Computed values

At the r2SCAN+rVV10 with independent particles and HSE06's gap, where absorption reaches 1 per μm level, Al3AsSe2S (Amm2) (remark: 0.71 eV above the gap) shows a photon energy at which absorption reaches 1 per μm of 3.55 eV.
At the phonons alone in PBEsol, at 300 K level, CaGeZn (P63/mmc) shows a mean free path of electrons at 300 K of 22.7 nm.
At the r2SCAN+rVV10 level, As2K3Tl3 (P-62m) shows a volume of 33.1 Å³/atom.
According to r2SCAN+rVV10, AlF6Ga (C2/m) has a formation energy of -3.40 eV/atom.
At the r2SCAN meta-GGA level, NaPtB (P-6m2) shows a volume of 16.8 Å³/atom.
At the r2SCAN meta-GGA level, AgZnVO4 (I-4) shows a volume of 15.2 Å³/atom.
According to r2SCAN meta-GGA, Li4P (P-6m2) has a largest atomic moment of 0.10 μB, a magnetisation of 0.13 T and a size of the spin polarisation at Fermi level of 3 %.
At the r2SCAN meta-GGA level, LiCaPb (P-6m2) shows a width of the hyperbolic range of photon energy of 0.00 eV, a chroma C* of 8, a lightness L* of 76, a redness a* of -7, a yellowness b* of -4 and a least plasma energy over polarisations of 2.59 eV.